| Compound | Space group | Case | Method | Result |
|---|---|---|---|---|
| Ti$_{3}$Ir$_{2}$Ga$_{3}$ | P-62m | - | DFT-PBEsol | bulk modulus B$_{0}$ 164 GPa |
| SrPdO$_{3}$ | P6$_{3}$mc | - | DFT-HSE06 | calculated band gap 3.28 eV |
| Ba2LaTaO6 | C2/m | at 10 GPa | PET-MAD-S 1.6 (machine-learned potential) | min. optical phonon freq. at Γ (imag. as negative) 64.19 cm^-1 |
| SrPtZn$_{2}$Ga | Imm2 | - | OFR2 | density of states within about 0.2 eV of the Fermi energy 0.441 states/eV per atom |